First-principles data

In the lab, TeO2 (α, P41212) shows an optical gap of 3.75 eV. At the HSE06+D3 level, TeO2 [P4_2/mbc, #135] (remark: doubtful: two programs disagree under rev-vdW-DF2) shows a theoretical band gap of 4.80 eV.
According to WC, Ni4Cu3 [I4/mmm, #139] has a theoretical band gap of 0.00 eV.
According to r²SCAN+rVV10, SbBSe [R-3m] has a volume of 19.1 Å³ per atom.
According to r²SCAN+rVV10, Sn4TiSe8Te2 [P3m1, #156] has a formation energy of -0.51 eV per atom.
At the MS1 level, Mg2Hg3S5 [I-4m2] shows a hole mass (harmonic mean over directions) of 0.379 m_e.
At the HISS level, Mg6CuGa2 [P-62m, #189] shows a lowest optical phonon at the zone centre (negative if imaginary) of 68.74 cm⁻¹.
At the DFT-PBEsol level, In4P3As [R3m] shows a theoretical smallest direct gap of 0.213 eV.
At the PET-OMAD-S+D3(BJ) (machine-learned potential) level, HfMo2Se8 [P-3m1, #164] (remark: doubtful: it relaxed to a cell whose proportions differ from the given one's by over 8%) shows a volume of 25.5 Å³ per atom.